1. PdPtSi4(11-20) [R-3m, No. 166], film 4.1 angstroms in thickness: r²SCAN work function 4.55 eV